Calculated properties

When Zn on the Ga site next to interstitial Be in α-GaN (charge +1, Cs symmetry, local vibrational mode: the 2nd highest of 7) is calculated with r²SCAN (remark: may lie within the host's longitudinal optical band), the harmonic wavenumber is 782 cm-1. We ran r²SCAN+rVV10 on the band of the Hf-Cl stretch of Cl bonded to Hf (2 modes per cell) at the reacting site after the step O-HfCl3* + H2Se → O-HfCl2(SeH)* + HCl (earlier: HfCl4 binds at O-H and loses Cl as HCl) on α-cristobalite SiO2(101) slab bearing 4.9 single silanols (≡Si-OH) per square nanometer of surface (in-plane cell area of 1.6 nm²) (remark: such values missed their lab check in r2SCAN+rVV10; the product may have lower forms; less sure, as it couples to atoms that were held) and found that its harmonic wavenumber (intensity-weighted mean) is 359 cm-1 and its harmonic wavenumber with D in place of H is 358 cm-1. We ran rev-vdW-DF2 on the band of the antisymmetric deformation of CH3 bonded to In (mixed with the antisymmetric deformation of CH3 bonded to Ru; 4 modes per cell) at the reacting site after the step InMe3 → InMe2* + Me* on p(2×2)-O on Ru(0001) at a quarter monolayer in hcp hollows (in-plane cell area of 1.0 nm²) (remark: such values missed their lab check in r2SCAN+rVV10; the product may have lower forms) and found that its harmonic wavenumber (intensity-weighted mean) is 1392 cm-1.